rhombohedral Al₂PAs in #160 by AM05 (remark: doubtful: it includes the strain energy of another functional's geometry) -> formation energy -0.46 eV per atom
tetragonal Ba₂TiSnO₆ in #123 by DFT-PBEsol -> lattice constant a 4.068 Å, lattice constant c 8.097 Å, density 6.659 g/cm³, mean distance to the nearest neighbour 2.166 Å, mean distance from Ti to its 6 nearest neighbours 2.005 Å
rhombohedral SrSbSe₃ in #148, freestanding sheet, 1-layer by HSE06@PBE -> ionization energy 6.51 eV
TaNbP2 in Cm by DFT-PBE (remark: doubtful: it includes the strain energy of another functional's geometry) -> formation energy -1.00 eV per atom
cubic IrSn₂ in #225 by DFT (LDA) -> density of states within about 0.2 eV of the Fermi level 0.442 states/eV per atom, mean Fermi velocity 7.497 10⁵ m/s
tetragonal TiVC₂ in #123, (110) face, 12.6 Å slab by DFT (r2SCAN) -> calculated band gap 0.00 eV
MnTiAsSb in P3m1, (11-20) surface, 5.6 Å film by DFT-PBE -> mean distance to the nearest neighbour 2.539 Å, distance between the film's outermost nuclei 4.106 Å, shortest distance between two atoms 2.478 Å
Sc4InN5 in C2/m by DFT-PBEsol -> calculated band gap 0.68 eV